Simulation summary

PBE0-D3(BJ)//ωB97X-D3(BJ) gives the gas-phase protolysis MoCl5 + HI → MoCl4I + HCl (remark: the same calculation in ωB97M-V missed its lab check on transition metals' reaction enthalpies) an enthalpy change of the reaction at 298 K of -14.8 kJ mol⁻¹.
rev-vdW-DF2 predicts that the elementary step CHNH2* → NH2* + CH* over (Ni,Si)-terminated NiSi(010) indexed with b < a < c (remark: this method missed its lab check) has a forward activation barrier from the adsorbed reactant of 0.97 eV.